Os (space group P6_3/mmc, hexagonal), 1/3[-12-10](10-10) slip, 3% tensile strain normal to the plane, including the work done against the constant normal stress | PBEsol on r2SCAN geometries (remark: not checked against measurements) | unstable stacking-fault energy, relaxed only along the normal 1149 mJ/m²
wurtzite GaN alloyed with Sc at 25% of the cation sites, (0001) film, εxx = εyy = +2%, single SQS cell (Ga36Sc12N48) | r2SCAN+rVV10 (remark: not checked against measurements) | static dielectric constant in the c-plane, strain-clamped 10.91 | static k value along c at fixed strain 13.70
gas-phase reaction Sn(tBu)(NMe2)3 + HF → Sn(tBu)F(NMe2)2 + HNMe2 | transition-state theory on PBE0-D3(BJ) (remark: not checked against measurements; the reactants first form a complex; the barrier from the reactants' complex may be much higher; at the collision or kT/h limit) | log10(k′/s⁻¹), with k′ the pseudo-first-order rate constant at 100 Pa co-reactant and 400 °C 6.9
a-HfO2 on a-In2O3, Hf atom (bonded to 7 O at 2.04 to 2.36 Å; 0.7 Å into the amorphous HfO2 from the interface) in a stack | HSE (remark: one small model of the interface) | IAO-derived net atomic charge q(Hf) in the ground state 1.60 e
amorphous InGaZnO4 (cooled at 3 K/ps), O atom (bonded to 1 In, 2 Ga and 1 Zn; 3.14 Å from the defect) at interstitial H (charge -1; as a hydroxyl; nearest metals Ga at 2.4 Å, Ga at 2.4 Å, In at 2.6 Å, In at 2.7 Å and In at 2.9 Å) | r²SCAN (remark: such values missed their lab check; a learned potential made the glass; metals trap two of the electrons, and in HSE06 such forms are almost never as stable as charge +1) | oxygen-17 quadrupolar coupling C_Q 3.25 MHz | electric field gradient asymmetry parameter 0.41
beta-Si3N4, Si_i, total magnetization (μB): 1 for q = -1, 0 for q = -2 | HSE | ΔQ (-1/-2) 4.29 amu^½ Å | largest shift in atomic position between the relaxed -1 and -2 charge states 0.41 Å
SiO2 film on a relaxed Si0.5Ge0.5(001) substrate, O atom (bonded to 2 Si at 1.59 to 1.66 Å with an angle of 134°; 3.4 Å from the defect's centre; 1.5 Å into the amorphous SiO2 from the interface) at a Ge dangling bond (backed by two Si and one Ge) (charge -1; 0.3 Å into the Si0.5Ge0.5 from the interface) in a stack | PBEsol ΔSCF on HSE06 geometries (remark: atoms' shifts narrowly missed their lab check; one small model of the interface; the alloy is an ordered stand-in) | O 1s core-electron binding energy shift (ΔCEBE), zeroed at the interior average of the amorphous SiO2 film without the defect -1.48 eV | ΔE_init(O 1s) relative to the mean binding energy inside defect-free a-SiO2 -0.75 eV | O 1s binding energy shift arising from final-state effects, relative to the average line inside the amorphous SiO2 in the absence of the defect -0.73 eV
hexagonal La2O3 (space group P-3m1), Sb on La's site, charge 0, atom: O with 1 Sb at 2.05 Å and 3 La at 2.43 Å, 2.1 Å from the defect | PBEsol ΔSCF on r2SCAN geometries (remark: such values missed their lab check) | O 1s XPS chemical shift vs. the equivalent site in the defect-free crystal 0.52 eV | O 1s XPS chemical shift vs. the mean of all oxygen sites in the defect-free crystal 0.65 eV